Calculated properties

| Crystal | Symmetry | System | Theory | Result |
|---|---|---|---|---|
| Hg2Zn6SeSTe6 | Cm | - | evGW0@r²SCAN | calculated bandgap 1.13 eV |
| cubic K6Bi2SC4O16 | Fd-3 | - | r2SCAN | DOS near EF (about ±0.4 eV) 0.193 states/eV per atom |
| cubic V6MoFe | Pm-3 | - | SCAN+rVV10 | DOS near EF (about ±0.2 eV) 0.986 states/eV per atom; energy per atom referenced to the P4/mmm structure 68.57 meV per atom |
| trigonal NaCaScF6 | P3 | - | PET-MAD-S 1.6 (machine-learned potential) | compression modulus 90 GPa |
| orthorhombic TiTaNiSi3 | Amm2 | - | MACE-MPA-0 (machine-learned potential) | heat of formation -0.44 eV/atom |
| Cu3Ni3Sn2 | Pm | -1.2% biaxial strain in the (010) plane | r2SCAN | volume 13.0 Å³ per atom |
| trigonal ScAl2B5N8 | P3m1 | - | r²SCAN+D3(BJ) | volume 10.7 Å³ per atom |
| cubic BaSrCrNbO6 | F-43m | alternating spin-up and spin-down (001) planes | HSE06 | largest single-site spin moment (m_max) 2.800 Bohr magnetons |